Compound  Space group  Functional  Remark  net magnetic moment μ [Bohr magnetons per atom]
Pd3TeO6  P-3m1  HSE06+D3  -  0.00
BaV(PO₄)₂  C2/m  r2SCAN+rVV10  -  0.00
Bi₂Ge₂S₅  P-3m1  GGA-PBE  -  0.00
CaHg₂I₂  P-3m1  r2SCAN+rVV10  -  0.00
Cs4FeSe2I2  Immm  r2SCAN+rVV10  -  0.00
Li2MgCdAs2  P-4m2  r2SCANh  -  0.00
Rb₃NiO₃  P4₂nm  r2SCAN meta-GGA  -  0.43
BaMn2(PO4)2  P-3  r2SCAN meta-GGA  -  0.00
BaAu₂Se₂  C2/m  r2SCAN meta-GGA  -  0.00
V5O8  P-1  r2SCAN+U  -  0.69
MnVO₃  Cc  r2SCAN+U  the magnetic order is undecided  0.20
CaBeSiO₄  I-4  HSE06 hybrid DFT  -  0.00